| compound | system | functional | remark | ΔEB(Ga 1s, initial state) with respect to the pristine-film Ga average [eV] | Ga 1s binding energy shift without final-state effects, relative to the same atom in the absence of the defect [eV] |
|---|---|---|---|---|---|
| Ga-Zn-O in the amorphous phase (Ga:Zn at. ratio 2:1) | Ga atom (bonded to 4 O; 3.34 Å from the defect) at an O vacancy with one H 2.6 Å away (charge -1; as H on metal; the missing O was bonded to 3 Ga; the metals nearest to the vacant site are Ga at 1.4 Å, Ga at 1.6 Å, Ga at 2.2 Å, Ga at 3.4 Å and Zn at 3.4 Å) | DFT (r2SCAN) | not checked against measurements; a learned potential made the glass; metals trap two of the electrons; without the cell's charged background, about 0.2 eV higher per unit of positive charge; with the core hole its sign may differ | 0.06 | -0.19 |